With r2SCAN, we obtain for Pt₈NiPd [P4/m, tetragonal] (+1.6% biaxial strain parallel to (001)) an a of 6.270 angstrom, a length of lattice vector c of 3.819 angstrom, a calculated density of 19.09 g/cm³, an avg. NN distance r_NN of 2.723 angstrom, a shortest bond length from Pt to its first coordination sphere of 2.714 angstrom and a longest Pt–X distance (X = first-shell neighbor) of 2.865 angstrom. Calculations on VFeP [P6₃/mmc, hexagonal] with HSE12 yield a computed band gap of 0.00 eV. Calculations on Ba₃SrGa₄Si₄ [P6̄m2, hexagonal] with PBEsol yield an E_form of -0.50 eV/atom. With rVV10, we obtain for N3SO2F [Cc] (at 1 GPa) a lowest zone-centre optic mode frequency (negative when imaginary) of 54.72 cm^-1. With MS0, we obtain for Ti₃RuCoCu [P4mm, tetragonal] a volume of 13.8 Å3/atom. Calculations on InAl₄PAs₄ [R3m, rhombohedral] with PBEsol yield a shear sound speed (polycrystalline) of 3.073 km/s and a θ_D from the mean sound velocity of 356.3 K. With MS2, we obtain for TaNb₂Si₃C₆ [P3m1, trigonal] (same cell size and shape as TaTi₂Si₃C₆) a density of states within about 0.4 eV of the Fermi energy of 0.287 states/eV per atom. Calculations on K₅CuSb₂ [R3̄m, rhombohedral] with r2SCAN yield an a of 5.941 angstrom, a length of lattice vector c of 28.10 angstrom, a calculated density of 2.915 g/cm³ and an avg. NN distance r_NN of 3.158 angstrom. Calculations on Lu₂Mn₃Fe [R3̄m, rhombohedral] with r2SCAN yield a density of states within about 0.2 eV of the Fermi energy of 1.109 states/eV per atom, a spin polarization near the Fermi level of -68.45 % and a max. atomic spin moment m_s of 3.649 Bohr magnetons. With PBEsol, we obtain for Mo₃WO₈ [Pm3̄m, cubic] a polycrystalline longitudinal elastic wave velocity v_l of 7.574 km/s, a shear sound speed (polycrystalline) of 4.090 km/s and a θ_D from the mean sound velocity of 635.2 K. With LDA, we obtain for ReAg8 [I4/mmm] (remark: doubtful: it includes the strain energy of another functional's geometry) an E_form of 0.45 eV/atom. Calculations on TaRh₂Al₃ [P4mm, tetragonal] with PBEsol yield a room-temperature resistivity of 56.2 μΩ cm. Calculations on Si₃C [R3̄m, rhombohedral] with HSEsol yield a density of states within about 0.2 eV of the Fermi energy of 0.105 states/eV per atom. With HSE06+D3(BJ), we obtain for Ca₂CuZn [R3m, rhombohedral] a lowest zone-centre optic mode frequency (negative when imaginary) of 107.1 cm^-1. With PBEsol, we obtain for SrCu2Se2 [I4/mmm] a bulk elastic modulus of 70 GPa. With LDA+U, we obtain for OsC4O4 [Ibam] a computed band gap of 2.31 eV.